Simulation summary

Formula	Space group	System	Theory	Remark	Cleaving energy [J m-2]
Y$_{2}$C$_{2}$IBr	Cm	two-dimensional crystal, number of layers: 2	PBE+D3(BJ)	doubtful	0.25
WMo$_{2}$S$_{6}$	Cm	two-dimensional crystal, 1-layer slab	PBE+D3(BJ)	-	0.53